Computed values

When an O atom (bonded to 3 Ga; 2.76 Å from the defect) at an O vacancy (charge 0; the missing O was bonded to 2 In and 1 Ga; nearest metals Ga at 1.6 Å, In at 1.7 Å, In at 2.7 Å, In at 2.9 Å and Ga at 3.4 Å) in amorphous In-Ga-O with In:Ga = 1:2 is calculated with r2SCAN (remark: not checked against measurements; a learned potential made the glass; with the core hole its sign may differ), the initial-state O 1s binding-energy shift (relative to its element's mean in the defect-free film) is -0.03 eV and the initial-state O 1s binding-energy shift (relative to the same atom without the defect) is -0.27 eV.
We ran r2SCAN on an O atom (bonded to 4 In; 3.04 Å from the defect) at an O vacancy (charge 0; the missing O was bonded to 3 In; nearest metals In at 1.8 Å, In at 1.9 Å, In at 2.4 Å, Zn at 3.0 Å and In at 3.8 Å) in amorphous In-Zn-O with In:Zn = 5:1 (remark: not checked against measurements; a learned potential made the glass; with the core hole its sign may differ) and found that its initial-state O 1s binding-energy shift (relative to its element's mean in the defect-free film) is 0.41 eV and its initial-state O 1s binding-energy shift (relative to the same atom without the defect) is 0.23 eV.
We ran r2SCAN on an O atom (bonded to 3 In and 1 Zn; 2.60 Å from the defect) at an O vacancy with one H 4.0 Å away (charge +1; as H on metal; the missing O was bonded to 1 In and 2 Zn; the metals nearest to the vacant site are Zn at 1.8 Å, In at 2.2 Å, Zn at 2.3 Å, In at 2.8 Å and Ga at 3.1 Å) in InGaZnO4 (amorphous, quench rate = 270 K/ps) (remark: not checked against measurements; a learned potential made the glass; includes a lasting rearrangement of the glass; without the cell's charged background, about 0.2 eV higher per unit of positive charge; with the core hole its sign may differ) and found that its initial-state O 1s binding-energy shift (relative to its element's mean in the defect-free film) is 0.39 eV and its initial-state O 1s binding-energy shift (relative to the same atom without the defect) is 0.26 eV.